DFT results

According to optB86b-vdW, a neutral Cu vacancy defect (Vac(Cu)) in intermetallic CuAl₃ (space group P4/mmm, no. 123) (Cu-rich case, periodic cell with 32 atoms) (remark: doubtful: it includes the strain energy of another functional's geometry) has an energy of formation of 0.82 eV.